Formula, Space group, Case, Functional, Mean of the two principal surface stresses (tension positive) [N/m]
cubic Ni3Al7(1 1 0) surface, #229, a half-occupied layer of Al termination above Ni, r²SCAN, -0.1
rhombohedral TlLuSe2(01-12) surface, #166, Se termination above TlLu, r2SCAN+rVV10, 0.2
rhombohedral BaMo2(PO4)3(10-14) surface, #167, 2 O termination above Mo, r²SCAN, 0.0
cubic holmium dihydride(1 1 0) surface, #225, a half-occupied layer of HoH2 termination above HoH2, r²SCAN, 0.8
La3P2Te, P-3m1, "(0001) surface, ending in half a plane of Te over La", r2SCAN+rVV10, 0.3
monoclinic Ba2P7Br(0 0 1) surface, #11, P termination above P and Ba, r2SCAN+rVV10, 0.3
rhombohedral Ag6SiF12(10-11) surface, #148, "F termination above Ag, F and Ag", r²SCAN, -0.1
orthorhombic CaIrIn2Ga2(0 0 1) surface, #51, Ca termination above 2 In, r²SCAN, 0.9
monoclinic diselenium pentoxide(1 0 -1) surface, #14, "a half-occupied layer of O termination above O, O, SeO, a half-occupied layer of O and Se", r2SCAN+rVV10, 0.1
tetragonal Ag2MgSnSe4(0 0 1) surface, #121, a half-occupied layer of Ag termination above 2 Se, r2SCAN+rVV10, 0.2
monoclinic Ge2SbS3(1 0 0) surface, #11, S termination above Ge, r2SCAN+rVV10, 0.6
rhombohedral CuSi64(01-12) surface, #166, 16 Si termination above 16 Si and Cu, r²SCAN, 0.4
Fe3AlC, R-3m, "(01-12) surface, ending in half a plane of Fe over FeAlC", r²SCAN, 1.6
Y3Co2, Pnnm, "(010) surface, ending in Y over Co, Y, Y and Co", r²SCAN, 2.0
triclinic Y6IrI10(0 0 1) surface, #2, I termination above I and I, r2SCAN+rVV10, 0.0
tetragonal Mg4RhPd(1 0 0) surface, #123, a half-occupied layer of Mg2Pd termination above Mg2Rh, r²SCAN, 1.5
orthorhombic dicobalt boride(0 1 0) surface, #70, Co termination above Co2B2, r²SCAN, 1.1
orthorhombic rubidium peroxide(0 0 1) surface, #71, Rb termination above 2 O, r²SCAN, 0.0
CuAu-ordered copper indium sulfide(0 0 1) surface, #115, a half-occupied layer of Cu termination above S, r²SCAN, -0.1
tetragonal LaPd2Si2(1 0 1) surface, #139, a half-occupied layer of La termination above Pd, r²SCAN, 1.2
triclinic C18H16CdN14O2(0 1 -1) surface, #2, H2N termination above HN, r2SCAN+rVV10, 0.0
La4SnBi2, I-42d, "(001) surface, ending in half a plane of Bi over 2 La", r2SCAN+rVV10, 0.5
BaLaO, P4/nmm, "(100) surface, ending in half a plane of BaLaO over BaLaO", r2SCAN+rVV10, 0.0
cubic ZnMn2Se4(1 1 1) surface, #227, a half-occupied layer of Mn termination above Zn, r²SCAN, -0.3
monoclinic Y2Al3Si2(0 1 0) surface, #12, Y2Al3Si2 termination above Y2Al3Si2, r²SCAN, 2.3
monoclinic MnTa2Se4(1 0 0) surface, #12, a half-occupied layer of Mn termination above Se, r²SCAN, 0.2
tetragonal Cu2AuPSe4(0 0 1) surface, #121, a half-occupied layer of Cu termination above 2 Se, r²SCAN, 0.2
monoclinic HgIn4Te2Se(0 0 1) surface, #10, a half-occupied layer of HgTe termination above 2 In, r2SCAN+rVV10, 0.1
tetragonal BaRhN(1 0 1) surface, #131, a half-occupied layer of Rh termination above Ba, r²SCAN, 1.0
C10H12CuN4O4, P21/c, "(010) surface, ending in H over C, H, C, H, C and N", r2SCAN+rVV10, 0.0
orthorhombic MnFeP, Pnma, "(001) surface, ending in Mn over P", r²SCAN, 2.4
tetragonal NbSiSb(1 0 1) surface, #129, Sb termination above Si, r²SCAN, 1.8